DFT results

clean TiN(100), reaction Mn(EtCp)2 → Mn(EtCp)* + EtCp* (Mn(EtCp)2 = bis(ethylcyclopentadienyl)manganese), surface cell area 1.16 nm²; optB88-vdW//r2SCAN+rVV10 (remark: r2SCAN+rVV10 missed its lab check on barriers; a higher saddle may lie on the way; a lower path may exist; a structure isn't fully relaxed; crowded by its periodic images; the adsorbed molecule has a nearly broken bond); activation barrier (from the adsorbed state): -0.08 eV